Calculated properties

## amorphous HfO₂ surface bearing 6.7 OH groups per nm², reaction Ge2H6 → Ge2H5* + H* (with the H going to the surface's O), simulation cell cross-section 1.19 nm²
ωB97M-V//r2SCAN+rVV10 results
remark: not checked against measurements; one patch of a glass that a learned potential made; other bonds change too
ΔE_r for forming the adsorbed products from the non-interacting reactants, with the surface annealed: -0.28 eV

## bare NiSi(010), in the setting Pnma, whose b is the shortest axis versus methylated amorphous SiO2 (a model of SiOCH), with 2.8 Si-CH3 and 1.4 OH per nm², initial uptake of bis(ethylcyclopentadienyl)ruthenium with no inhibitor, precursor pressure at the surface 10 Pa
transition-state theory on optB88-vdW//r2SCAN+rVV10 (no better than guessing on published processes) results
remark: r2SCAN+rVV10 missed its lab check on sticking probabilities; first steps on ideal surfaces, not a film's selectivity; one patch of a glass that a learned potential made; the limits are for a further step that takes 1 s or no time; the slab has a lower form; the slab may have a lower form; this approach missed its lab check on selectivity; uptake on NiSi(010) may be too high; uptake on SiOCH may be too high
lower limit of log10 of the uptake rate on NiSi(010) over that on SiOCH at 150 °C: 14.4
log10 of the NiSi(010)/SiOCH uptake rate ratio, upper limit, at 150 °C: 18.1

## clean Cu(111) vs. hydroxylated m-ZrO₂(1̄11) with 4.5 bridging OH/nm², initial uptake of (cyclopentadienyl)trimethoxohafnium with no inhibitor, precursor pressure at the surface 10 Pa
transition-state theory on optB88-vdW//r2SCAN+rVV10 (no better than guessing on published processes) results
remark: r2SCAN+rVV10 missed its lab check on sticking probabilities; first steps on ideal surfaces, not a film's selectivity; this approach missed its lab check on selectivity; uptake on ZrO2 may be too high
log10 of the relative uptake rate on Cu(111) versus ZrO₂ at 250 °C: -6.0

## clean Ru(0001), reaction RuO4 → RuO3* + O* at a full inhibitor layer of benzenethiol (bound by PhSH → C6H5S* + ½ H2; 1.9 per nm²), 1.57 nm² periodic slab, gas held at 10 Pa
transition-state theory on optB88-vdW//r2SCAN+rVV10 results
remark: not checked against measurements; an unconfirmed saddle; its electronic state is in doubt; the inhibitors move aside, over an unknown barrier; with estimated vibrations
lg(k_rev/s⁻¹), T = 250 °C: 5.6
log10 of the reaction probability per impingement at T = 250 °C: 0.0

## bare Cu(110) surface versus a methylated amorphous SiO₂ surface used to model SiOCH, with 2.8 Si-CH₃ and 1.4 OH per nm², initial uptake of bis(ethylcyclopentadienyl)ruthenium with no inhibitor, precursor pressure at the surface 10 Pa
transition-state theory on r2SCAN+rVV10 (no better than guessing on published processes) results
remark: this method missed its lab check on sticking probabilities; first steps on ideal surfaces, not a film's selectivity; one patch of a glass that a learned potential made; the slab may have a lower form; this approach missed its lab check on selectivity; uptake on Cu(110) may be too high; uptake on SiOCH may be too high
log10 of the relative uptake rate on Cu(110) versus SiOCH at 250 °C: 18.5
log10 of the relative uptake rate on Cu(110) versus SiOCH at 350 °C: 15.1

## bare Mo(110), reaction C2H5* → C2H4 + H* at a full inhibitor layer of iodoethane (bound by EtI → C2H5* + I*; 2.6 per nm²), 1.54 nm² cell
r2SCAN+rVV10 results
remark: this method missed its lab check on layers' densities and losses
energy barrier: 0.31 eV
energy of reaction to the adsorbed products: -0.01 eV
reaction energy including product desorption: 1.22 eV
energy of desorption of the volatile product: 1.23 eV

## bare TiN(100), trimethylindium adsorbed on a full inhibitor layer of aniline (bound by aniline → C6H6N* + ½ H2; 4.5 per nm²), 1.78 nm² cell, gas at 10 Pa
transition-state theory on r2SCAN+rVV10 results
remark: not checked against measurements; with estimated vibrations
log₁₀ of the equilibrium fractional surface coverage of the undissociated molecule at 250 °C, reactions excluded: -7.5

## bare Pt(111) vs. amorphous Si₃N₄ (4.3 nm⁻² NH₂, 4.3 nm⁻² NH), initial uptake of tris(acetylacetonato)ruthenium with no inhibitor, precursor pressure at the surface 10 Pa
transition-state theory on optB88-vdW//r2SCAN+rVV10 (no better than guessing on published processes) results
remark: r2SCAN+rVV10 missed its lab check on sticking probabilities; first steps on ideal surfaces, not a film's selectivity; one patch of a glass that a learned potential made; the slab has a lower form; this approach missed its lab check on selectivity; uptake on Pt(111) may be too high
log10 of the relative uptake rate on Pt(111) versus Si₃N₄ at 150 °C: 10.5
log10 of the relative uptake rate on Pt(111) versus Si₃N₄ at 250 °C: 10.0

## amorphous MoO₃ with 4.1 OH/nm² (model of the native oxide on Mo), reaction Ru(EtCp)2 → C14H17Ru* + H* (by C-H scission, and then H2O leaves to the gas; Ru(EtCp)2 = bis(ethylcyclopentadienyl)ruthenium) at a full inhibitor layer of (dimethylamino)trimethylsilane (bound by SiMe3(NMe2) + H* → SiC3H9* + C2H7N; 2.7 per nm²), 1.46 nm² periodic slab, gas held at 10 Pa
transition-state theory on HSE06-D3(BJ)//r2SCAN+rVV10 results
remark: not checked against measurements; from a constrained structure, not a true saddle; one patch of a glass that a learned potential made; with estimated vibrations
Arrhenius activation energy at 250 °C, relative to the adsorbed state: 1.75 eV
log10 of the first-order rate constant for reaction of the adsorbed species, in s⁻¹, at 250 °C: -3.3

## amorphous Al2O3 with 7.2 OH per nm², reaction O-H* + MoF6 → O-MoF5* + HF at a full inhibitor layer of ethanol (bound by EtOH + OH* → C2H5O* + H2O; 5.4 per nm²), 1.11 nm² cell, gas at 10 Pa
transition-state theory on rev-vdW-DF2//r2SCAN+rVV10 results
remark: not checked against measurements; from a constrained structure, not a true saddle; one patch of a glass that a learned potential made; the slab has a lower form; with estimated vibrations
log10 of the first-order rate constant for reaction of the adsorbed species, in s⁻¹, at 400 °C: 9.2

## clean Co(0001), reaction Ru(acac)2(CO)2 → Ru(acac)(CO)2* + acac* (Ru(acac)2(CO)2 = bis(acetylacetonato)dicarbonylruthenium), 1.47 nm² periodic slab, gas held at 10 Pa
transition-state theory on r2SCAN+rVV10 results
remark: this method missed its lab check on sticking probabilities; a higher saddle may lie on the way; crowded by its periodic images; the adsorbed molecule has a nearly broken bond
log10(r_net / s⁻¹) per site at 150 °C, competing reactions neglected: 1.8
log10(r_net / s⁻¹) per site at 250 °C, competing reactions neglected: 3.8
log10(r_net / s⁻¹) per site at 350 °C, competing reactions neglected: 4.0
log10(r_net / s⁻¹) per site at 450 °C, competing reactions neglected: 4.0

## low-cristobalite SiO₂(101) carrying 4.9 single (non-geminal) silanols per nm², reaction O-[C3H9Si]* + HfCl4 → O-HfCl3* + [C3H9Si]Cl at a full inhibitor layer of (dimethylamino)trimethylsilane (bound by SiMe3(NMe2) + H* → SiC3H9* + C2H7N; 2.5 per nm²), less one molecule per cell,, 1.63 nm² periodic slab, gas held at 10 Pa
transition-state theory on rev-vdW-DF2//r2SCAN+rVV10 results
remark: not checked against measurements; with estimated vibrations
log10(r_net / s⁻¹) per site at 150 °C, competing reactions neglected: -15.2
log10(r_net / s⁻¹) per site at 250 °C, competing reactions neglected: -12.5
log10(r_net / s⁻¹) per site at 350 °C, competing reactions neglected: -10.7